{"formula": "C4 Ca1 Se4", "sg": "No. 141", "xc": "BEEF-vdW", "calculated band-gap energy [eV]": 1.11}
{"formula": "V3Pd2", "sg": "I4/mmm", "xc": "PBEsol+DMFT", "calculated band-gap energy [eV]": 0.00}
{"formula": "As4 B2 Ga1 In1", "sg": "No. 38", "xc": "HISS", "calculated band-gap energy [eV]": 1.01}
{"formula": "Br3 Cl3 Ge1 Na1 Sc1", "sg": "No. 1", "xc": "HSE06 hybrid DFT", "calculated band-gap energy [eV]": 3.92}